DFT results

compound & case & theory & remark & net areal density of Ru atoms added per cycle at 300 °C [atoms/nm²] \\
\hline
thermal ALD of Ru on Ru(0001) from Ru(CH2CHCHCH2)(PhEt), then O3, then H2 & doses: 10 Pa for 2 s then 100 Pa for 10 s then 100 Pa for 10 s, with 5 s purges, PhEt: ethylbenzene & a mean-field microkinetic model on rev-vdW-DF2 (worse than guessing on published processes) & this model missed its lab check; the precursor already loosens a ligand as it lands; the model has no sink for the precursor's carbon, so any that stays limits growth; self-limited growth; may be a numerical spike & 1.7 \\